[HSE06 on r2SCAN geometries] InGaZnO4 (amorphous, low density, 5.53 g/cm³), O atom (bonded to 1 In, 1 Ga and 2 Zn; 3.24 Å from the defect) at interstitial H (charge +1; as a hydroxyl; nearest metals Zn at 2.5 Å, Ga at 2.7 Å, In at 2.8 Å, Zn at 2.9 Å and Zn at 3.0 Å) (remark: such values missed their lab check; a learned potential made the glass): ¹⁷O NMR quadrupolar coupling parameter C_Q = 3.13 MHz